First-principles data

Ga3BP3Bi (space group Amm2) by PET-OMat-S (machine-learned potential) (remark: without LO-TO splitting) => ω_max(Γ) 617 1/cm
tetragonal SrTiPt (space group P4/nmm) by HSE06 => frequency of the lowest Γ-point optical mode (negative values denote imaginary frequencies) 79.35 1/cm
hexagonal W4MoN5 (space group P-6m2) by PBEsol => average DOS within approximately ±0.2 eV of the Fermi level 0.539 states/eV per atom
tetragonal W3GeSi2 (space group P4/mmm) by LDA (remark: doubtful: it includes the strain energy of another functional's geometry) => formation energy per atom 0.2 eV per atom